Calculated properties

LaSiTe3 (R-3, No. 148) / r²SCAN+rVV10 / net magnetization 0.00 μB/atom